Calculated properties

Compound & Space group & System & Theory & Result \\
\hline
Sr$_4$PBiO & I4mm & - & HSE06 & calculated smallest valence-to-conduction band gap at the same k-point 1.701 eV; G$_{VRH}$ 29.40 GPa; isotropic Young's modulus in the Voigt–Reuss–Hill (VRH) scheme 71.96 GPa; stiffness matrix element C11 86.80 GPa; stiffness matrix element C12 26.98 GPa; stiffness matrix element C13 21.44 GPa \\
Ag$_2$B$_2$SeTe$_3$ & C2 & (001) in-plane biaxial strain of +3%, no out-of-plane cell relaxation & HSE06 & calculated smallest valence-to-conduction band gap at the same k-point 1.826 eV \\
ZnIn$_4$As$_4$Se & R3m & - & HSE06 & calculated smallest valence-to-conduction band gap at the same k-point 0.506 eV \\
MgAs$_2$ & I4$_1$22 & at a pressure of 4 GPa & HSE06 & calculated smallest valence-to-conduction band gap at the same k-point 1.578 eV \\
CaO$_3$ & Aea2 & biaxially strained by +1% in the (001) plane & HSE06 & calculated smallest valence-to-conduction band gap at the same k-point 4.651 eV \\
Na2PbHgCl6 & R3 & +1.5% uniaxial strain along [1-100], other dimensions held & SOGGA & calculated smallest valence-to-conduction band gap at the same k-point 2.598 eV \\
HfPtSi & F-43m & at a pressure of 10 GPa & PBEsol & calculated smallest valence-to-conduction band gap at the same k-point 2.182 eV \\
Na$_4$LiI$_5$ & Immm & - & HSE06 & calculated smallest valence-to-conduction band gap at the same k-point 4.695 eV \\
LuScNb$_2$O$_8$ & Cm & in the unit cell of LuAlNb$_2$O$_8$ & TPSSh & calculated smallest valence-to-conduction band gap at the same k-point 4.837 eV \\
CaCu$_2$SiSe$_4$ & I-42m & - & r2SCANh & calculated smallest valence-to-conduction band gap at the same k-point 2.416 eV \\
Lu$_2$AlInO$_6$ & P2$_1$/c & - & HSE06 & calculated smallest valence-to-conduction band gap at the same k-point 5.679 eV \\
GaIn2BP4 & Pm & - & GW (G0W0@HSE06) & calculated smallest valence-to-conduction band gap at the same k-point 1.328 eV \\